Simulation summary

Calculations on perovskite CdSnO₃ with AMSET (on r2SCAN's bands) yield an electron mobility in the photodiode of 139.9 cm² V⁻¹ s⁻¹ and a μh (photodiode) of 2.7 cm² V⁻¹ s⁻¹. With r2SCAN meta-GGA, we obtain for tetragonal BiGa₂S₄ in P4/nnc a κ_lat along the a axis at 300 K from the phonon Boltzmann equation in r2SCAN of 3.20 W/(m K), a BTE-calculated b-direction phonon thermal conductivity κph at 300 K in r2SCAN of 3.20 W/(m K), a lattice thermal conductivity κL in the c direction at 300 K from the phonon BTE with the r2SCAN functional of 7.33 W/(m K), a cutoff MFP giving half of the total lattice thermal conductivity at 300 K by the BTE with the r2SCAN meta-GGA of 58.5 nm, an average lattice thermal conductivity κL at 300 K without isotope scattering (Boltzmann transport equation, r2SCAN) of 4.65 W/(m K) and a fractional four-phonon contribution to the inverse lifetime of heat-carrying phonons at 300 K from Boltzmann transport theory at the r2SCAN level of 7.8 %. With r2SCAN meta-GGA, we obtain for orthorhombic Rb₃AuSi₄ in Pmmn a net magnetic moment μ of 0.00 μB per atom. With r2SCAN meta-GGA, we obtain for the trigonal Ta₃Cr₈Al(112̄2) surface in P3m1 (non-spin-polarized) a surface energy of 3.30 J/m^2.